First-principles data

* HfIrRh2 [P4/mmm], neutral O interstitial, 32-atom cell, from the pure elements: hybrid DFT (HSE06) (remark: doubtful: it includes the strain energy of another functional's geometry) formation energy -0.2 eV
* Ti$_2$Pt$_3$Ni$_3$ intermetallic [No. 47], Pt$_\text{Ti}^{0}$, 32-atom simulation cell, with respect to the elemental phases: PET-OMat-S (machine-learned potential) formation energy 2.3 eV
* La$_4$Zn$_2$In intermetallic [No. 166]: hybrid DFT (HSE06) (remark: doubtful: it includes the strain energy of another functional's geometry) formation energy -0.3 eV/atom
* Cs$_2$AgCuBr$_6$ (cesium silver copper bromide) [No. 139]: PET-OMat-S (machine-learned potential) formation energy -1.1 eV/atom
* Nb$_6$CP$_2$ [No. 12], Ti$_\text{Nb}$ (14-fold site), on 1 of 18 sublattice sites: hybrid DFT (HSE06) density of states within about 0.4 eV of the Fermi level 0.346 states/eV per atom
* SbI$_3$Cl$_8$ [No. 2], Se$_\text{I}$ (next to 2 I), 16.7% Se doping: r²SCAN+D4 net spin moment of the cell 1 μB, largest spin moment on one atom 0.206 μB
* ScTiAl$_6$ intermetallic [No. 123]: r²SCAN-L density of states within about 0.4 eV of the Fermi level 0.417 states/eV per atom
* (010)-oriented AgSbSe surface [No. 62], film thickness 6.4 Å: hybrid DFT (HSE06) calculated band gap 1.4 eV